Calculated properties

crystal & symmetry & functional & formation energy [eV per atom] \\
\hline
Pb2SnTiO6 & P4mm & DFT-PBEsol & -1.94 \\